HSE06 run on Pt2B in #58 (remark: doubtful: it includes the strain energy of another functional's geometry) finished: enthalpy of formation = -0.4 eV per atom